Calculations on the dissociation of adsorbed Ta(CH3)Cl4 into adsorbed TaCl4 and CH3 on the Al-terminated Al3Ta(110) surface with harmonic transition-state theory on RPBE//rev-vdW-DF2 (remark: the program warned about an electronic state) yield a base-10 logarithm of the per-site reverse rate constant in s⁻¹ at 300 °C and unit coverages of -2.7.
Calculations on the gas-phase dissociative ionization e⁻ + Sc(OMe)2 → Sc(OMe) + OCH3⁺ (rearranged) + 2 e⁻ with r2SCAN-D4//ωB97X-D3(BJ) (remark: not checked against measurements) yield a thermochemical threshold at 0 K of 12.07 eV.
With LAK on r2SCAN geometries, we obtain for a Zn atom (bonded to 4 O; 3.73 Å from the defect) at an O vacancy holding two H (charge 0; as two H on metals; the missing O was bonded to 3 In; nearest metals In at 2.0 Å, In at 2.3 Å, In at 2.8 Å, Zn at 3.5 Å and Zn at 3.6 Å) in amorphous In-Zn oxide (In:Zn = 1:5) (remark: such values missed their lab check; a learned potential made the glass) a QCC C_Q for Zn-67 of -17.6 MHz.
Calculations on the gas-phase dissociative ionization e⁻ + AlMe2(OEt) → AlMe2⁺ + OEt + 2 e⁻ with CCSD(T)//ωB97X-D3(BJ) (remark: not checked against measurements; a structure keeps a stray imaginary mode) yield a thermochemical threshold at 0 K of 11.25 eV.
Calculations on acetylacetone (enol) adsorbed on disordered RuO2 layer on Ru(0001), with 3.8 OH per nm² (a model of ruthenium's native oxide) (1.57 nm² cell) with r2SCAN+rVV10 (remark: one patch of a glass that a learned potential made) yield a closest O···Ru contact, O of the molecule to Ru of the surface of 2.21 Å, a closest H···O contact, H of the molecule to O of the surface of 2.09 Å, a closest O···H contact, O of the molecule to H of the surface of 2.24 Å and a Bader net charge of the adsorbate of 0.15 e.
Calculations on the reaction N-H* + HfCl4 → N-HfCl3* + HCl at a full inhibitor layer of 1,2,4-triazole (bound by triazole + NH2* → C2H2N3* + NH3; 3.4 per nm²) on amorphous Si3N4 with 4.3 NH2 and 4.3 NH per nm² (1.16 nm² cell, gas at 10 Pa) with transition-state theory on ωB97M-V//r2SCAN+rVV10 (remark: not checked against measurements; its edge-sharing tetrahedra may be unusually reactive; one patch of a glass that a learned potential made; the slab has a lower form; with estimated vibrations) yield an Arrhenius activation energy of the reaction from the adsorbed state at 250 °C of 2.07 eV, a common logarithm of the forward reaction rate coefficient (per second, from the adsorbed state) at 250 °C of -6.9, a log10 of the reverse rate constant in s⁻¹ at 250 °C of 7.6, a kB T² d ln k_des/dT for the gaseous product at 250 °C of 0.30 eV, a log10 of the first-order rate constant for desorption of the gaseous product in s⁻¹ at 250 °C of 12.9 and a log10 of the probability of reaction per gas-surface collision at 250 °C of -7.7.
With LAK ΔSCF on r2SCAN geometries, we obtain for an O atom (neighbours Zn at 1.84 Å (which has 4 O), In at 2.09 Å (5 O), In at 2.14 Å (5 O); 2.79 Å from the defect) at an O vacancy (charge +2; the missing O was bonded to 1 Ga and 3 Zn; nearest metals Zn at 1.8 Å, Ga at 2.0 Å, Zn at 2.8 Å, Zn at 2.8 Å and In at 3.5 Å) in amorphous InGaZnO4 of low density (5.24 g/cm³) (remark: not checked against measurements; a learned potential made the glass; includes a lasting rearrangement of the glass; without the cell's charged background, about 0.2 eV higher per unit of positive charge) an EB(O 1s) − ⟨EB(O 1s, defect-free film)⟩ of -0.34 eV.
Calculations on interstitial La in 3C-SiC (F-43m) (in the lowest form on its migration path) with r²SCAN (remark: not checked against measurements) yield a lowest eigenvalue of the elastic dipole tensor in charge state +3, with the Fermi level at the VBM (positive for lattice expansion) of 23.2 eV, an intermediate principal double-force moment of the defect (elastic dipole, positive = expansive), charge +3, Fermi level at the top of the valence band of 41.7 eV and a maximum principal elastic dipole, charge +3, EF − E_VBM = 0 (positive for expansion) of 45.2 eV.